Calculations on an In atom (with a share of the trapped electrons; neighbours O at 2.10, 2.30, 2.30, 2.39 and 2.43 Å; nearest metal In at 2.73 Å; 1.76 Å from the defect) at an O vacancy with one H 2.2 Å away (charge -1; as H on metal; the missing O was bonded to 1 Ga and 2 Zn; the metals nearest to the vacant site are In at 1.6 Å, In at 1.8 Å, Ga at 2.5 Å, Zn at 2.6 Å and Zn at 3.2 Å) in amorphous InGaZnO_x (In/Ga/Zn molar ratio 2/1/3) with HSE06 ΔSCF on r2SCAN geometries (remark: not checked against measurements; a learned potential made the glass; the structure isn't a minimum in HSE06; metals trap two of the electrons, and in HSE06 such forms are almost never as stable as charge +1; includes a lasting rearrangement of the glass; without the cell's charged background, about 0.2 eV higher per unit of positive charge) yield a core-level In 3d binding-energy shift (relative to its element's mean in the defect-free film) of -0.25 eV.